Calculated properties

At the PET-MAD-S 1.6 (machine-learned potential) level, CuScSe2 in R-3m shows a mean atomic volume of 25.2 Å³ per atom. At the DFT (LDA) level, Ag2In2TeSe3 in C2 shows a mean atomic volume of 27.8 Å³ per atom.